cristobalite-like GeSe₂ [I4̄2d, #122], Na_Ge center by HSE06 (remark: this charge state isn't settled) → nearest-neighbor Na-Se distance (charge state -1) 2.69 Å, off-center displacement of Na (charge state -1) 1.92 Å, nearest-neighbor Na-Se distance (charge state -3) 2.73 Å, off-center displacement of Na (charge state -3) 0.04 Å